Computed values

Formula	Symmetry	System	Functional	Remark	Calculated band-gap energy [eV]
orthorhombic NaYSeTe	I212121, no. 24	biaxial ε_∥ = -1.6%, (001) plane	PBEsol	doubtful: it relaxed to a cell whose proportions differ from the given one's by over 8%	2.08